{"compound": "monoclinic hafnium(IV) oxide", "system": "N_O–N_O center, O sites with 3 Hf ligands, mean bond length 2.08 Å, and 3 Hf ligands, mean bond length 2.08 Å, net spin moment 2 μB when the charge is +2 and 1 μB when it is +1", "method": "HISS", "remark": "the spin is unsure; this method missed its lab check", "ε(2+/+) − Ev [eV]": 3.09, "Ec − ε(2+/+) [eV]": 3.48}